{"formula": "CdS1−xSex (x = 0.125)/Hg0.6875Zn0.3125S0.6875Te0.3125 heterostructure grown on InP(001)", "xc": "HSE06 with spin–orbit coupling", "barrier height for holes going from the first layer to the second layer [eV]": -0.931, "calculated energy gap of the second layer [eV]": 0.587}